{"compound": "InGaZnO4", "space_group": "P2/m, no. 10", "system": "Zn_{Ga}–W_{In}, Ga and Zn ordered in rows, charge +2, on the In site with 6 O at 2.15 to 2.21 Å", "method": "r2SCAN", "remark": "such values missed their lab check, which had only other elements", "initial-state Zn 2p core-level binding energy shift relative to the pristine crystal for an atom 4.7 Å from the defect center [eV]": 0.14}
{"compound": "B4 ZnO", "system": "point defect Au_{Zn}, charge +1", "method": "r2SCAN", "remark": "such values missed their lab check, which had only other elements", "mean Zn 2p BE shift vs. defect-free bulk in the initial-state approximation (2 atoms 3.0 Å from the defect centre, lower-valued of 2 groups at this distance) [eV]": 0.47, "mean Zn 2p BE shift vs. defect-free bulk in the initial-state approximation (2 atoms 3.0 Å from the defect centre, higher-valued of 2 groups at this distance) [eV]": 0.65, "initial-state Zn 2p core-level binding energy shift relative to the pristine crystal for an atom 3.1 Å from the defect center [eV]": 0.38, "initial-state Zn 2p BE shift vs. the perfect crystal (avg. of 2 atoms, 3.4 Å from defect center) [eV]": 0.43, "initial-state Zn 2p BE shift vs. the perfect crystal (avg. of 2 atoms, 3.5 Å from defect center) [eV]": 0.30, "initial-state Zn 2p core-level binding energy shift relative to the pristine crystal for an atom 5.4 Å from the defect center [eV]": 1.34}